According to GFN1-xTB (tight binding), ordered GaP$_{0.4}$As$_{0.4}$Sb$_{0.2}$ in Cm (-3% biaxial strain in the (001) plane) has a strain energy of 14.97 meV/atom and an average in-plane stress (σ$_{xx}$ + σ$_{yy}$)/2 (tensile > 0) of -3.407 GPa.

According to GLLB-SC, SiGeN2O in P21 (+2% biaxial strain in the (100) plane) has an electron band mass of 0.43 m0.

According to MACE-MPA-0 (machine-learned potential), CoPt$_{2}$NiSi$_{4}$ in Pm (remark: without LO-TO splitting) has a highest optical phonon frequency at Γ of 418 1/cm.

According to PET-OMat-S (machine-learned potential), TiWCo$_{6}$ in P-6m2 has a C$_{44}$ of 99.20 GPa.

According to PBE+D3, ordered Sr$_{0.5}$Ca$_{0.5}$O in P-6m2 (+1% uniaxial strain along [1-100]) has a volume of 15.6 Å³/atom.

At the DFT (PBEsol) level, Ag$_{3}$AuCu$_{2}$Sn$_{2}$ in Amm2 shows a distance from silver to the furthest atom in its first coordination sphere of 3.024 Å.

At the MACE-MPA-0 (machine-learned potential) level, ordered MgS$_{0.5}$Te$_{0.5}$ in P4/mmm (at 2 GPa) shows a volume of 21.7 Å³/atom.

According to DFT (r2SCAN), TiNb$_{4}$Ru$_{5}$ in P4/mmm has a DOS near E$_{F}$ (about ±0.2 eV) of 0.987 states/eV per atom.

At the AM05 level, BaMnSb$_{2}$ in I4/mmm shows a magnetic moment of 0.00 μB per atom.

At the GFN1-xTB (tight binding) level, Sn in Pm-3m (started as R-3m) shows a relative total energy (Pm-3m phase taken as zero) of -16.76 meV/atom.

At the PBE+D3(BJ) level, ordered In$_{0.75}$Ga$_{0.25}$Te$_{0.5}$Se$_{0.5}$ in P3m1 (remark: doubtful: the gap is so narrow that the bands may be inverted) shows an orientationally averaged effective hole mass (harmonic average) of 0.071 m0.

At the MACE-MPA-0 (machine-learned potential) level, LaMnSi$_{2}$ in Cmcm (+1% biaxial strain in the (010) plane) shows a strain energy of 1.731 meV/atom and an average in-plane stress (σ$_{xx}$ + σ$_{yy}$)/2 (tensile > 0) of 1.435 GPa.

According to BLYP, gamma′-Fe$_{3}$NiN (+1.5% uniaxial strain along [110]) (remark: doubtful: it includes the strain energy of another functional's geometry) has a strain energy of -4.103 meV/atom.

According to DFT (r2SCAN), ordered In$_{0.25}$Ga$_{0.25}$Al$_{0.5}$As$_{0.25}$Sb$_{0.75}$ in Pm (-1% uniaxial strain along [010]) has an a-axis length of 7.128 Å, a unit cell dimension b of 4.278 Å, a c-axis lattice parameter of 7.539 Å, a ρ of 4.902 g/cm³, a mean nearest-neighbor separation of 2.594 Å and a shortest As nearest-neighbour distance of 2.506 Å.

According to LAK, Pb$_{2}$ZrNbO$_{6}$ in P4mm (remark: doubtful: it includes the strain energy of another functional's geometry) has a relative total energy (P4/mmm phase taken as zero) of -22.76 meV/atom.

According to DFT (PBE), Hf$_{2}$ZrSiO$_{8}$ in Pmm2 has a volume of 10.9 Å³/atom.

At the PET-OMat-S+D3(BJ) (machine-learned potential) level, InGa$_{5}$P$_{6}$ in Cm shows a lowest optical phonon frequency at Γ (imaginary shown as negative) of 49.12 1/cm.

At the MACE-MPA-0 (machine-learned potential) level, ordered ZnS$_{0.875}$Se$_{0.125}$ in P3m1 (+1.5% biaxial strain in the (0001) plane) shows a volume of 21.1 Å³/atom.

At the MACE-MPA-0 (machine-learned potential) level, Os$_{6}$Al$_{2}$C in P4/mmm (remark: without LO-TO splitting) shows a highest optical phonon frequency at Γ of 384 1/cm.

At the hybrid DFT (HSE06) level, LaPb$_{2}$TaO$_{6}$ in Amm2 shows a computed minimum direct band gap of 4.169 eV.

At the DFT (PBE) level, Si4C3Ge in Cm (+1.2% shear strain between [100] and [010]) shows a mean nearest-neighbor separation of 1.970 Å, a shortest Ge nearest-neighbour distance of 2.247 Å and a distance from germanium to the furthest atom in its first coordination sphere of 2.264 Å.

According to PBE+U, CaScMn$_{2}$O$_{6}$ in Pmn2$_{1}$ has a volume of 10.8 Å³/atom.

According to DFT (PBE), Ni$_{3}$Fe in I4/mmm has an enthalpy of formation of -0.07 eV/atom.

According to rSCAN, a sheet of MoSSe (remark: doubtful) has an E$_{vac}$ − E$_{VBM}$ of 5.51 eV.

At the TPSS level, ordered Zr$_{0.25}$Ti$_{0.75}$O$_{2}$ in P2/m (remark: doubtful: it includes the strain energy of another functional's geometry) shows an enthalpy of formation of -3.10 eV/atom.

According to DFT (PBE), Nb$_{3}$TaC$_{3}$Si in P3m1 (on the lattice of Nb3VC3Si) has a mean nearest-neighbor separation of 2.239 Å and an avg. 1NN shell distance (Ta site) of 2.199 Å.

According to DFT (PBEsol), Fe$_{2}$Co$_{3}$Ni$_{3}$ in Pmmm (+4.5% biaxial strain in the (001) plane) has a DOS near E$_{F}$ (about ±0.2 eV) of 0.856 states/eV per atom, a spin polarization near the Fermi level of -57.28 %, a largest atomic spin magnetic moment of 2.656 μB and an average in-plane stress (σ$_{xx}$ + σ$_{yy}$)/2 (tensile > 0) of 7.274 GPa.

According to PET-MAD-S 1.6 (machine-learned potential), Cd$_{4}$Be$_{3}$SeTe$_{6}$ in R3m has a C$_{44}$ of 16.55 GPa.

At the rSCAN level, WMoIrO$_{9}$ in P4mm (remark: doubtful: the average over energy may be far from the value at the Fermi level itself, and can even change the other way) shows a DOS near E$_{F}$ (about ±0.4 eV) of 0.263 states/eV per atom.

According to PBE+rVV10L, ordered WS$_{1.5}$Te$_{0.5}$ in P3m1 (remark: doubtful: it includes the strain energy of another functional's geometry) has an enthalpy of formation of -0.62 eV/atom.

At the PET-OMat-S (machine-learned potential) level, NbWTi2O8 in Pm, No. 6 ((001) plane strained biaxially by -0.5%) shows a volume of 11.5 Å³/atom.

According to DFT (PBEsol), In$_{3}$P$_{2}$As in I-4m2 (remark: doubtful: the gap is so narrow that the bands may be inverted) has an electron band mass of 0.02 m0.